Compound  Space group  Functional  Net moment [μB/atom]
FeLiNiO₈V₂  P1̄, no. 2  r2SCAN+U  0.00
anti-Ruddlesden-Popper Ba4Sb2O  I4/mmm  PBE  0.00
BiIn  P6/mmm, no. 191  r2SCAN  0.00
FeSi-type RhSi  -  PBE  0.00